Task: estimate the r²SCAN result for Ti6N (P-31m) (+1.5% biaxial strain in the (0001) plane).
Answer: strain along the (0001) plane normal -0.898 %

Q: What does r2SCAN+rVV10 give for trigonal GeBi₄Te₇ (P-3m1) (-2% biaxial strain in the (0001) plane)?
A: The strain along the (0001) plane normal is 2.169 %.

Q: What does r²SCAN give for MgYIr2Ga2 (P-3m1) (+1% biaxial strain in the (0001) plane)?
A: The strain along the (0001) plane normal is -0.966 %.

Task: estimate the r²SCAN result for trigonal Zn₂MgS₃ (P3m1) (+1% biaxial strain in the (0001) plane).
Answer: strain along the (0001) plane normal -0.655 %

Q: What does r²SCAN give for VNbMoP3 (R3) (-1.6% biaxial strain in the (0001) plane)?
A: The strain along the (0001) plane normal is 1.220 %.

Task: estimate the HSE06 result for trigonal K₅RbP₂ (P3m1) (-0.75% biaxial strain in the (0001) plane).
Answer: strain along the (0001) plane normal 0.283 %

Task: estimate the r2SCAN+D3(BJ) result for trigonal TiSn₄S₄Se₆ (P3m1) (+1.5% biaxial strain in the (0001) plane).
Answer: strain along the (0001) plane normal -1.151 %

Task: estimate the r²SCAN result for trigonal Ge₂Si (P-3m1) (-0.75% biaxial strain in the (0001) plane).
Answer: strain along the (0001) plane normal 0.256 %